We ran LAK on r2SCAN geometries on a Ga atom (neighbours O at 1.85, 1.87, 1.96 and 2.06 Å; H at 1.67 Å; nearest metal Zn at 2.82 Å; 1.67 Å from the defect) at interstitial H (charge -1; as H on metal; nearest metals Ga at 1.7 Å, Ga at 1.8 Å, Ga at 2.5 Å, In at 2.8 Å and Ga at 3.2 Å) in amorphous InGaZnO4 generated with a cooling rate of 270 K/ps (remark: such values missed their lab check; a learned potential made the glass; usually not the lowest form at this charge; includes a lasting rearrangement of the glass) and found that its ⁷¹Ga quadrupole coupling constant (C_Q) is 7.5 MHz and its asymmetry parameter η of the electric field gradient tensor is 0.60.